Simulation summary

BaMn2Sb2(101) surface in I4/mmm, 8.4 Å film by DFT-PBEsol (remark: not the ground state) → mean nearest-neighbour (NN) spacing 2.668 Å, slab thickness d between the centres of the outermost atoms 5.935 Å, shortest interatomic distance 2.407 Å